Computed values

According to r²SCAN+SOC, the neutral Ga vacancy ($\mathrm{Vac_{Ga}}$) in VZn$_2$Ga in P4/mmm, No. 123 (32-atom simulation cell, with respect to the elemental phases) has a defect formation energy of 2.0 eV.
At the r2SCAN level, the neutral Ca vacancy ($\mathrm{V_{Ca}}$) (8-fold site) in Ca$_3$MgAg$_2$ in P4/mmm, No. 123 (24-atom simulation cell, with respect to the elemental phases) shows a defect formation energy of 1.4 eV.
At the PBEsol level, the neutral In vacancy ($\mathrm{V_{In}}$) (8-fold site) in Mg$_2$RhIn$_3$ in Pmma, No. 51 (24-atom simulation cell, with respect to the elemental phases) (remark: doubtful) shows a defect formation energy of 1.9 eV.
At the PET-OMat-S (machine-learned potential) level, neutral H at an interstitial site ($\mathrm{H_{i}}$) in Ni$_6$InSb in P$\bar{6}$m2, No. 187 (24-atom simulation cell, with respect to the elemental phases) shows a defect formation energy of -0.3 eV.
According to PBEsol+D3(BJ), a neutral Cd vacancy (site 2 of 2) in Cd2Zn4S3Se3 in Pm (24-atom cell, from the pure elements) (remark: doubtful: it includes the strain energy of another functional's geometry) has a defect formation energy of 3.5 eV.
According to PBEsol, the neutral Si vacancy ($\mathrm{V_{Si}}$) (site 6 of 6) in Sn$_3$GeSi$_6$ in Cm, No. 8 (30-atom simulation cell, with respect to the elemental phases) has a defect formation energy of 1.5 eV.
According to r²SCAN+D4, the neutral Zn vacancy ($\mathrm{V_{Zn}}$) in CdZnIn$_4$O$_8$ in R3m, No. 160 (56-atom simulation cell, with respect to the elemental phases) has a defect formation energy of 6.2 eV.
At the SOGGA level, neutral Au on the Cu site ($\mathrm{Au_{Cu}}$) (next to 1 Au, 1 Cu and 6 Sn) in AuCu$_3$Sn$_2$Bi$_2$ in P3m1, No. 156 (32-atom simulation cell, with respect to the elemental phases) (remark: doubtful: it includes the strain energy of another functional's geometry) shows a defect formation energy of -0.4 eV.
According to PBEsol, neutral interstitial C ($\mathrm{C_{i}}$) in Ni$_6$In$_2$C in Fm$\bar{3}$m, No. 225 (36-atom simulation cell, with respect to the elemental phases) has a defect formation energy of 0.9 eV.
According to HSE06, a neutral Hf vacancy in Hf2Co3Si4 in P21/c (36-atom cell, from the pure elements) (remark: doubtful: it includes the strain energy of another functional's geometry) has a defect formation energy of 4.0 eV.
According to PBEsol, a neutral Br vacancy (site 2 of 2) in Na2CdSnBr6 in R3 (30-atom cell, from the pure elements) (remark: doubtful) has a defect formation energy of 2.9 eV.
According to r²SCAN+rVV10, the neutral Ir vacancy ($\mathrm{V_{Ir}}$) in Hf$_2$Cr$_3$Ir in P6$_3$/mmc, No. 194 (36-atom simulation cell, with respect to the elemental phases) (remark: doubtful: it includes the strain energy of another functional's geometry) has a defect formation energy of 5.4 eV.
According to SevenNet-0 (machine-learned potential), neutral interstitial Ir ($\mathrm{Ir_{i}}$) in Ir$_2$Cu$_3$Al$_5$ in C2/m, No. 12 (30-atom simulation cell, with respect to the elemental phases) has a defect formation energy of -1.1 eV.
At the HSE06 level, the neutral Ga vacancy ($\mathrm{V_{Ga}}$) (site 2 of 3) in InGa$_5$AsSb$_5$ in P2, No. 3 (24-atom simulation cell, with respect to the elemental phases) (remark: doubtful: it includes the strain energy of another functional's geometry) shows a defect formation energy of 3.0 eV.
At the SevenNet-l3i5 (machine-learned potential) level, the neutral S vacancy ($\mathrm{V_{S}}$) in Pb$_4$SSe$_3$ in Imm2, No. 44 (32-atom simulation cell, with respect to the elemental phases) shows a defect formation energy of 1.9 eV.
According to r²SCAN+D3(BJ), the neutral Sn vacancy ($\mathrm{V_{Sn}}$) (site 2 of 3) in ZrSn$_3$S$_7$Se in P3m1, No. 156 (36-atom simulation cell, with respect to the elemental phases) has a defect formation energy of 6.4 eV.
According to r²SCAN+D3(BJ)+SOC, a neutral Se vacancy (site 3 of 3) in Ba2Se3 in Cmc21 (30-atom cell, Se-rich) (remark: doubtful: it includes the strain energy of another functional's geometry) has a defect formation energy of 0.6 eV.
At the r²SCAN+SOC level, the neutral Ta vacancy ($\mathrm{V_{Ta}}$) (next to 8 W) in Ta$_4$NbW$_{11}$ in P$\bar{4}$m2, No. 115 (32-atom simulation cell, with respect to the elemental phases) (remark: doubtful: it includes the strain energy of another functional's geometry) shows a defect formation energy of 4.6 eV.
According to r2SCAN, a neutral Se vacancy (site 1 of 4) in a sheet of In7GaSe8 (32-atom cell, from the pure elements) has a defect formation energy of 2.9 eV.
At the HSE06 level, the neutral Al vacancy ($\mathrm{V_{Al}}$) (site 1 of 3) in MgY$_2$Pd$_3$Al$_4$ in P$\bar{4}$m2, No. 115 (30-atom simulation cell, with respect to the elemental phases) (remark: doubtful: it includes the strain energy of another functional's geometry) shows a defect formation energy of 1.8 eV.
According to HSE06, the neutral Pd vacancy ($\mathrm{V_{Pd}}$) (next to 4 Mg and 8 Pd) in MgNbPd$_6$ in P4/mmm, No. 123 (32-atom simulation cell, with respect to the elemental phases) (remark: doubtful: it includes the strain energy of another functional's geometry) has a defect formation energy of 1.9 eV.
At the LDA level, neutral interstitial Ni ($\mathrm{Ni_{i}}$) in TiMoNi$_4$Si$_9$ in Cm, No. 8 (45-atom simulation cell, with respect to the elemental phases) (remark: doubtful: it includes the strain energy of another functional's geometry) shows a defect formation energy of -0.9 eV.
According to PET-OMAD-S (machine-learned potential), neutral Zn on the Y site ($\mathrm{Zn_{Y}}$) (next to 6 Ga and 1 Zn) in Y$_4$ZnGa$_3$ in Pmm2, No. 25 (32-atom simulation cell, with respect to the elemental phases) has a defect formation energy of 1.7 eV.
According to PBEsol, the neutral Y vacancy ($\mathrm{V_{Y}}$) in a sheet of Y$_2$GeCl$_2$ (45-atom simulation cell, with respect to the elemental phases) has a defect formation energy of 4.2 eV.